compound  symmetry  functional  result
LiAl₂NbO₆  R3  PBEsol  stiffness matrix element C13 77.90 GPa; stiffness matrix element C33 272.0 GPa; stiffness matrix element C44 72.90 GPa; νH 0.283; polycrystalline longitudinal sound velocity 7.958 km/s; polycrystalline shear wave velocity 4.381 km/s
KTl₂NbSe₄  I-42m  PBEsol  stiffness matrix element C13 9.17 GPa; stiffness matrix element C33 32.54 GPa; stiffness matrix element C44 2.03 GPa; νH 0.388
YAgCu  I4mm  HSE06  stiffness matrix element C13 63.04 GPa; stiffness matrix element C33 127.8 GPa; stiffness matrix element C44 26.41 GPa; νH 0.321; polycrystalline longitudinal sound velocity 4.016 km/s; polycrystalline shear wave velocity 2.060 km/s
TiPtAg  I4mm  HSE06  stiffness matrix element C13 112.2 GPa; stiffness matrix element C33 210.7 GPa; stiffness matrix element C44 82.19 GPa; νH 0.326